Calculated properties

| Crystal | Space group | Case | Functional | Result |
|---|---|---|---|---|
| Sn4Ge5Si7 | Cm | Pb_{Si} (site 1 of 7), sublattice concentration 1/14 | r2SCAN | unit-cell parameter a 28.07 angstrom; cell length b 4.104 angstrom; unit-cell parameter c 7.155 angstrom; average nearest-neighbor distance at the 4-coordinate dopant site 2.697 angstrom; per-atom volume change ΔV/V0 2.369 % |
| Cd6Se5Te | Pm | - | r2SCAN | unit-cell parameter a 7.599 angstrom; cell length b 4.393 angstrom; unit-cell parameter c 10.75 angstrom |